DFT results

According to DD-r²SCAN, a Fe substitutional on Al in α-alumina [R3̄c, rhombohedral] (total magnetization (μB): 4 for q = +1, 5 for q = 0, metastable minimum for q = +1) (remark: such barriers missed their lab check, and real ones can be far lower) has a Marcus capture barrier (hole capture at charge 0) of 0.01 eV.